formula & space group & case & theory & remark & substitution energy E_sub [eV] \\
\hline
LiO8 & P-1 & Na substituting for Li, 1 in 4 & DFT-r2SCAN & doubtful: it includes the strain energy of another functional's geometry & 0.19 \\